First-principles data

r²SCAN+rVV10 run on Si2H6 on the bare Ta-terminated θ-TaN(0001) surface, coverage 1.12 per nm², intact (remark: partly dissociated, with a bond stretched by over 18%; the surface is metastable, as it has a lower form; at best metastable, as a reacted form is lower in r2SCAN+rVV10) finished: shortest bond from adsorbate Si to surface Ta = 2.56 Å, shortest bond from adsorbate H to surface Ta = 1.90 Å, largest change in Si-Si bond length on adsorption = 0.582 Å, largest change in Si-H bond length on adsorption = 0.202 Å